Computed values

[GFN1-xTB (tight binding)] AlB3As4 (space group Imm2): average DOS within approximately ±0.4 eV of the Fermi level = 0.154 states/eV per atom
[PBEsol] Co6ScGe6 (space group P6/mmm): average DOS within approximately ±0.4 eV of the Fermi level = 0.713 states/eV per atom
[r2SCAN] WO2 (tungsten dioxide) (space group P21/c): average DOS within approximately ±0.4 eV of the Fermi level = 0.172 states/eV per atom
[LDA] Si3C2Ge (space group Cm), +1.5% biaxial strain in the (001) plane, other dimensions held: average DOS within approximately ±0.4 eV of the Fermi level = 0.124 states/eV per atom